formula  space group  system  functional  lowest optical phonon frequency at Γ (imaginary shown as negative) [cm-1]
BaPt2Zn2  I4/mmm  +2.25% shear strain between [100] and [001]  r2SCAN meta-GGA  63.82
Cd1 Mg3 S4  R3m, no. 160  0.5 GPa  DFT (PBEsol)  41.36